amorphous InGaZnO4 of low density (4.75 g/cm³), O atom (of a hydroxyl; neighbours Zn at 2.02 Å (which has 4 O), Zn at 2.16 Å (5 O), In at 2.31 Å (3 O); H at 0.966 Å; 0.97 Å from the defect) at interstitial H (charge -1; as a hydroxyl; nearest metals Zn at 2.6 Å, Zn at 2.6 Å, In at 2.7 Å, Ga at 2.8 Å and Ga at 3.1 Å)
functional: DFT-r2SCAN
remark: not checked against measurements; a learned potential made the glass; metals trap two of the electrons, and in HSE06 such forms are almost never as stable as charge +1; without the cell's charged background, about 0.2 eV higher per unit of positive charge; with the core hole its sign may differ
initial-state O 1s binding-energy shift (relative to its element's mean in the defect-free film): 0.61 eV
initial-state O 1s binding-energy shift (relative to the same atom without the defect): 0.62 eV